crystal & symmetry & system & method & remark & result & experiment \\
\hline
orthorhombic TiNiSi2 & #31 & (100) surface plane, film thickness 7.6 Å & r2SCAN+rVV10 & - & work function 4.4 eV & - \\
trigonal CuZnSSe & #156 & (11-20) surface plane, film thickness 7.6 Å & DFT (PBEsol) & - & work function 5.7 eV & - \\
cubic AgHg3Li12 & #221 & - & PW91 & - & density of states within about 0.4 eV of the Fermi level 0.413 states/eV per atom & - \\
monoclinic HfZrO4 (HZO) & #14 & (001) surface plane, film thickness 10.7 Å & vdW-DF2 & - & ionization potential 6.7 eV & - \\
rhombohedral graphite (C) & R-3m & neutral H interstitial, under -0.75% of biaxial strain in the (0001) plane, 32-atom cell & r2SCANh & doubtful: the moment doesn't fit the electron count, so bands are partly filled on this k-mesh & calculated gap between filled and empty levels 0.000 eV; net spin moment of the cell 0.750 μB; largest spin moment on one atom 0.098 μB & - \\
monoclinic Ga4Te2SeS & #8 & two-dimensional crystal, 3 ML & PBE+D3(BJ) & - & cleavage energy 0.3 J/m2 & - \\
tetragonal MnCo6Pt & #123 & zinc-for-cobalt substitution (Zn_Co) (next to 8 Co and 4 Mn), Zn doping level: 16.7% & PW91 & - & density of states within about 0.4 eV of the Fermi level 1.205 states/eV per atom; spin polarisation near the Fermi level -37.22 %; net spin moment of the cell 10.82 μB; largest spin moment on one atom 2.843 μB & - \\
rhombohedral Cs2BrCl & #166 & (11-20) surface plane, film thickness 10.0 Å & DFT (PBEsol) & - & calculated band gap 4.0 eV & - \\
monoclinic Zn2InAlGa2O8 & #8 & - & PBEsol+D3(BJ) & doubtful: it includes the strain energy of another functional's geometry & formation energy -1.9 eV/atom & - \\
zinc-blende aluminum antimonide & - & (110) surface plane, film thickness 8.7 Å & LAK & - & electron affinity 3.8 eV & electron affinity 3.65 eV (single crystal, (110) face, photoelectric threshold minus gap) \\
Hf2SnO6 & - & sheet & RPBE & - & ionization potential 7.9 eV & - \\
Al4MgZnO8 & F-43m & - & PBE+D3 & - & bulk modulus 184 GPa & - \\